DFT results

Calculations on Zr3NbC2N2 (R-3m, rhombohedral) with HSE06 yield a density of electronic states g(E) within roughly 0.2 eV on either side of the Fermi level of 0.276 states/eV per atom.